Simulation summary

At the r2SCAN level, As1 O8 Sc2 V1 (space group Amm2) (biaxial ε∥ = +2.25%, (001) plane) shows a median energy of optical transitions of 7.557 eV and an average in-plane stress (tensile positive) of 4.115 GPa.